Q: What does DD-RSH-CAM give for a neutral hafnium-site vacancy (site 2 of 2) in ordered Hf0.75Zr0.25O2 (C2/m) (supercell of 36 atoms) (remark: doubtful)?
A: The calculated max. energy gap near EF is 4.089 eV.

Q: What does PBEsol+D3(BJ) give for RbH2SeI (Pmma) (remark: doubtful: it includes the strain energy of another functional's geometry)?
A: The formation energy per atom is -0.67 eV/atom.

Q: What does DFT-LDA give for a neutral Ni-on-Mg antisite (site 2 of 3) in Mg6CrNiO8 (P4/mmm) (32-atom cell)?
A: The DOS within ~0.4 eV of EF is 0.239 states/eV per atom, the spin polarisation near the Fermi level is -42.66 %, the total magnetization of the cell is 10.93 μ_B and the largest local spin magnetic moment μ_spin is 3.156 μ_B.

Task: estimate the hybrid DFT (HSE06) result for a substitutional vanadium impurity at the titanium site (8-fold site) in Mn5Si3-type Ti5Si3 (sublattice concentration 1/30).
Answer: DOS within ~0.4 eV of EF 0.405 states/eV per atom